Calculated properties

Formula; Symmetry; Functional; Remark; Formation energy [eV/atom]; expt.
Tl2PbI2Cl2; Cm; DFT (PBEsol); -; -0.89; -
orthorhombic Ga2NiRh3; Cmmm, no. 65; optPBE-vdW; -; -0.43; -
YZnSbS; R-3m; DFT (LDA); doubtful: it includes the strain energy of another functional's geometry; -1.09; -
tetragonal BiGeV; I4mm, no. 107; hybrid DFT (HSE06); -; 0.22; -
tetragonal AgCu2Pd3; P4/mmm, no. 123; DFT (r2SCAN); -; -0.10; -
rhombohedral AuLa2Pt; R-3m, no. 166; hybrid DFT (HSE06); -; -1.01; -
monoclinic AgAs2AuO4; Pm, no. 6; optB88-vdW; -; -0.76; -
tetragonal BiOBr; P4/nmm; WC; doubtful: it includes the strain energy of another functional's geometry; -1.24; formation enthalpy = -297 kJ/mol